First-principles data

Calculations on cubic PbVO$_{3}$ (no spin) with revPBE (remark: doubtful: it includes the strain energy of another functional's geometry) yield an energy relative to the ferromagnetically initialized configuration of 19.97 meV per V atom.
Calculations on monoclinic Na$_{2}$VAlO$_{4}$ (space group C2/m) (spins alternating (010) planes) with r2SCAN (remark: doubtful: it includes the strain energy of another functional's geometry) yield an energy relative to the ferromagnetically initialized configuration of -0.12 meV per V atom.
With WC, we obtain for hexagonal BaVSe$_{3}$ (space group P6$_{3}$/mmc) (spins alternating (0001) planes) (remark: doubtful: it includes the strain energy of another functional's geometry) an energy relative to the ferromagnetically initialized configuration of 50.12 meV per V atom.
With rev-vdW-DF2+U, we obtain for ZrVO4 (space group Pmc21) (no spin) (remark: doubtful: it includes the strain energy of another functional's geometry) an energy relative to the ferromagnetically initialized configuration of 576.8 meV per V atom.
With rSCAN, we obtain for NaLaVO4 (space group I4mm) (no spin) (remark: doubtful: it includes the strain energy of another functional's geometry) an energy relative to the ferromagnetically initialized configuration of 140.7 meV per V atom.
With TPSS, we obtain for hexagonal V$_{2}$STe$_{2}$ (space group P$\bar{6}$m2) (spins alternating (0001) planes) (remark: doubtful: it includes the strain energy of another functional's geometry) an energy relative to the ferromagnetically initialized configuration of 0.27 meV per V atom.
Calculations on rhombohedral AuVO$_{2}$ (space group R$\bar{3}$m) (spins alternating (0001) planes) with LDA (remark: doubtful: it includes the strain energy of another functional's geometry) yield an energy relative to the ferromagnetically initialized configuration of 1.88 meV per V atom.
Calculations on monoclinic HfZrV$_{2}$S$_{8}$ (space group P2/m) (no spin) with PBE+D3(BJ) yield an energy relative to the ferromagnetically initialized configuration of 54.45 meV per V atom.
Calculations on monoclinic LiVF$_{5}$ (space group C2/c) (no spin) with PBE0 (remark: doubtful: it includes the strain energy of another functional's geometry) yield an energy relative to the ferromagnetically initialized configuration of 1316 meV per V atom.
With PBE, we obtain for α-VSO$_{5}$ (no spin) (remark: doubtful: it includes the strain energy of another functional's geometry) an energy relative to the ferromagnetically initialized configuration of 482.9 meV per V atom.
With PBEsol, we obtain for VNbO4 (space group P21/c) (spins alternating (001) planes) (remark: doubtful: it includes the strain energy of another functional's geometry) an energy relative to the ferromagnetically initialized configuration of 132.1 meV per V atom.
Calculations on HfNbV2O8 (space group P2) (no spin) with r2SCAN (remark: doubtful: it includes the strain energy of another functional's geometry) yield an energy relative to the ferromagnetically initialized configuration of 657.9 meV per V atom.
Calculations on monoclinic HfVO$_{4}$ (space group P2$_{1}$) (spins alternating (010) planes) with LDA+U (remark: doubtful: it includes the strain energy of another functional's geometry) yield an energy relative to the ferromagnetically initialized configuration of 2.27 meV per V atom.
Calculations on hexagonal NbWV$_{2}$S$_{8}$ (space group P$\bar{6}$m2) (spins alternating (0001) planes) with LDA (remark: doubtful: it includes the strain energy of another functional's geometry) yield an energy relative to the ferromagnetically initialized configuration of 0.01 meV per V atom.
Calculations on ZrVPt2Si2 (space group Pmn21) (spins alternating (001) planes) with LAK (remark: doubtful: it includes the strain energy of another functional's geometry) yield an energy relative to the ferromagnetically initialized configuration of -0.36 meV per V atom.
Calculations on cubic Mg$_{4}$VN$_{4}$ (space group P$\bar{4}$3m) (no spin) with LAK yield an energy relative to the ferromagnetically initialized configuration of 444.1 meV per V atom.
With r2SCAN, we obtain for trigonal VSnS$_{4}$ (space group P3m1) (no spin) (remark: doubtful: it includes the strain energy of another functional's geometry) an energy relative to the ferromagnetically initialized configuration of 288.6 meV per V atom.
Calculations on tetragonal Ba$_{2}$SbVO$_{6}$ (space group P4/mmm) (no spin) with PBE yield an energy relative to the ferromagnetically initialized configuration of 208.1 meV per V atom.
With PBE+U, we obtain for monoclinic In$_{2}$V$_{2}$O$_{3}$S$_{3}$ (space group C2) (spins alternating (100) planes) (remark: doubtful: it includes the strain energy of another functional's geometry) an energy relative to the ferromagnetically initialized configuration of -9.34 meV per V atom.
With LDA+U, we obtain for hexagonal WVSe$_{2}$Te$_{2}$ (space group P$\bar{6}$m2) (no spin) an energy relative to the ferromagnetically initialized configuration of 257.4 meV per V atom.
With TPSS, we obtain for tetragonal vanadium dioxide (space group I4/mmm) (no spin) (remark: doubtful: it includes the strain energy of another functional's geometry) an energy relative to the ferromagnetically initialized configuration of 100.7 meV per V atom.
Calculations on orthorhombic LiLaVAs$_{2}$ (space group Pmmm) (no spin) with WC (remark: doubtful: it includes the strain energy of another functional's geometry) yield an energy relative to the ferromagnetically initialized configuration of 221.9 meV per V atom.
With r2SCAN, we obtain for WVO4 (space group Cmmm) (spins alternating (001) planes) (remark: doubtful: it includes the strain energy of another functional's geometry) an energy relative to the ferromagnetically initialized configuration of 37.47 meV per V atom.
Calculations on LiVF4 (space group I41/a) (no spin) with revPBE (remark: doubtful: it includes the strain energy of another functional's geometry) yield an energy relative to the ferromagnetically initialized configuration of 1097 meV per V atom.
With r2SCAN+rVV10, we obtain for WVSe4 (space group P21/c) (spins alternating (001) planes) (remark: doubtful: it includes the strain energy of another functional's geometry) an energy relative to the ferromagnetically initialized configuration of 96.94 meV per V atom.
Calculations on rhombohedral vanadium sesquioxide (no spin) with WC (remark: doubtful: it includes the strain energy of another functional's geometry) yield an energy relative to the ferromagnetically initialized configuration of 82.69 meV per V atom.
With PBE, we obtain for monoclinic NbV$_{3}$O$_{8}$ (space group Cm) (no spin) (remark: doubtful: it includes the strain energy of another functional's geometry) an energy relative to the ferromagnetically initialized configuration of 86.19 meV per V atom.
Calculations on LiLaVO4 (space group P4/nmm) (no spin) with PBE yield an energy relative to the ferromagnetically initialized configuration of 57.83 meV per V atom.
Calculations on hexagonal HfVS$_{4}$ (space group P$\bar{6}$m2) (no spin) with vdW-DF-C09 (remark: doubtful: it includes the strain energy of another functional's geometry) yield an energy relative to the ferromagnetically initialized configuration of 32.50 meV per V atom.
With r2SCAN, we obtain for trigonal VHfSSe$_{3}$ (space group P3m1) (no spin) (remark: doubtful: it includes the strain energy of another functional's geometry) an energy relative to the ferromagnetically initialized configuration of 290.3 meV per V atom.
With PBEsol, we obtain for GdFeO3-type lanthanum vanadite (no spin) (remark: doubtful: it includes the strain energy of another functional's geometry) an energy relative to the ferromagnetically initialized configuration of 106.8 meV per V atom.